DFT results

[r²SCAN] hydrogen-occupied oxygen vacancy (one H) in a-In-Ga-Zn-O, metal atomic ratio In:Ga:Zn = 3:2:1, H bound to a pair of Zn atoms at distances of 1.71 and 1.76 Å, q = -1, no O closer to H than the one at 2.55 Å (remark: a learned potential made the glass; this method's wavenumbers just missed their lab check): highest harmonic wavenumber of H = 1463 1/cm, Bader charge on H = -0.47 e
[transition-state theory on r2SCAN+rVV10] bare Cu(111) slab, reaction RuO4 → RuO3* + O* at a full inhibitor layer of butanoic acid (bound by nPrCOOH → C4H7O2* + ½ H2; 6.1 per nm²), less one molecule per cell,, supercell area 1.48 nm², p_gas = 10 Pa (remark: not checked against measurements; from a constrained structure, not a true saddle; the inhibitors move aside, over an unknown barrier; the rate leaves out the wait in a deeper state, so may be far too fast; the top may be a constrained point on the way into the layer; with estimated vibrations): common logarithm of the rate coefficient for the reverse process (per second) at 250 °C = -8.8, log10 of the reaction probability per surface collision at 250 °C = 0.0
[r2SCAN+rVV10] RuCp2 adsorbed on Si0.5Ge0.5(100), with OH on each dimer's Si and H on its Ge, on alternate sides of the row, coverage 0.82 per nm², intact (remark: one random arrangement of the alloy): surface distortion energy = 0.10 eV, energy cost of distorting the adsorbate from its free geometry to its adsorbed geometry = 0.01 eV, interaction energy between the distorted adsorbate and distorted surface = -0.95 eV, non-local dispersion part of the adsorption energy = -0.46 eV
[scalar-relativistic r2SCAN] pair of neutral Sc and Cs atoms in vacuum, positive sign corresponds to δ+ on Cs, lowest electronic state obtained: permanent dipole moment (PDM) at R = 1.2 Å = 1.00 D, permanent dipole moment (PDM) at R = 1.3 Å = -0.16 D, permanent dipole moment (PDM) at R = 1.4 Å = -0.14 D, permanent dipole moment (PDM) at R = 1.5 Å = 0.17 D, permanent dipole moment (PDM) at R = 1.6 Å = 0.49 D, permanent dipole moment (PDM) at R = 1.8 Å = 1.24 D
[ωB97M-V//ωB97X-D3(BJ)] gaseous MnH⁺, cation of: manganese monohydride: 2S+1 (ground state) = 6
[harmonic transition-state theory on RPBE//rev-vdW-DF2] the reaction CH3O* → CH3* + O* on Al-terminated RuAl(100): log₁₀ of the forward rate constant kf (s⁻¹) at 200 °C = -3.6, log₁₀ of the forward rate constant kf (s⁻¹) at 300 °C = -0.4, log₁₀ of the forward rate constant kf (s⁻¹) at 400 °C = 1.8, 300 °C reverse rate constant per site at unit coverages, log10(k/s⁻¹) = -8.5
[ωB97M-V//r2SCAN+rVV10] AlMe3 adsorbed on Si(100)-(2×1), with one Cl on each dimer atom, coverage 0.85 per nm², intact (remark: not checked against measurements; counts from the monomer, though the vapour can be largely dimers; at best metastable, as a reacted form is lower in r2SCAN+rVV10): E_ads (negative for stable adsorption) = -0.42 eV
[PBE0-D3(BJ)//ωB97X-D3(BJ)] the gas-phase dissociative electron attachment e⁻ + GeCl2(OtBu) → GeCl(OtBu) + Cl⁻ (remark: not checked against measurements): thermochemical onset at 0 K = -1.52 eV